Simulation summary

Task: estimate the r2SCAN+rVV10 result for a Ti atom (bonded to 4 I, and to Ru of the surface) of intact adsorbed TiI4 on bare Ru(0001) (coverage 0.99 per nm²) (remark: partly dissociated, with a bond stretched by over 18%; at best metastable, as a reacted form is lower).
Answer: distance from Ti to its nearest bonded I neighbour 2.80 angstrom, longest Ti-I bond distance 3.12 angstrom, r(Ti_ads–Ru_surf) 2.15 angstrom and vertical distance above the highest heavy atom of the adsorbate-free surface 2.1 angstrom